Calculated properties

RbMoRuAs2 (space group I-4m2), +0.8% uniaxial strain along [110]; PET-OMAD-S (machine-learned potential); average volume per atom 22.6 Å³/atom